Calculated properties

[HSE06-D3(BJ)//r2SCAN+rVV10] fluorinated α-Al2O3(0001) with 15.3×10¹⁴ F/cm², ligand transfer F* + AlCl(CH3)2 → CH3* + AlFCl(CH3), which hands CH3 to a top Al atom (originally bonded to 3 O and 3 F), lateral cell area of 1.37 nm² (remark: not checked against measurements; a surface atom is also pulled from its site): energy of the adsorbed product state with respect to the separated reactants = 0.50 eV
[rev-vdW-DF2//r2SCAN+rVV10] amorphous HfO2 film surface with an areal OH density of 6.7/nm², reaction Ru(tmm)(CO)3 → Ru(tmm)(CO)2* + CO (Ru(tmm)(CO)3 = tricarbonyl(trimethylenemethane)ruthenium) at a full inhibitor layer of (dimethylamino)trimethylsilane (bound by SiMe3(NMe2) + H* → SiC3H9* + C2H7N; 2.5 per nm²), lateral cell area: 1.19 nm² (remark: not checked against measurements; one patch of a glass that a learned potential made): adsorbed-product state energy with respect to the isolated reactants = 2.03 eV